Simulation summary

With PBEsol, we obtain for Sb substituting for Ge (8-fold site) in Co7Ge3Si (P3m1) (16.7% Sb) an electronic density of states near the Fermi level (within about 0.4 eV) of 1.161 states/eV per atom and a maximum spin magnetic moment on a single atom of 0.995 μ_B.
Calculations on Ag2RhCl6 (R-3) with r2SCAN+rVV10 yield an electronic density of states near the Fermi level (within about 0.4 eV) of 0.882 states/eV per atom.
Calculations on a neutral Ti vacancy in TiCrCo2 (P4/mmm) (32-atom cell) with GAM (remark: doubtful) yield an electronic density of states near the Fermi level (within about 0.4 eV) of 1.057 states/eV per atom, a spin polarization near the Fermi level of 22.39 %, a total magnetization of the cell of 31.8 μ_B and a maximum spin magnetic moment on a single atom of 2.408 μ_B.
Calculations on gallium incorporated on the aluminum sublattice (Ga_Al) (site 1 of 3) in Sr4CaAl9 (R-3m) (doped with 3.7% gallium) with HSE06 yield an electronic density of states near the Fermi level (within about 0.4 eV) of 0.363 states/eV per atom.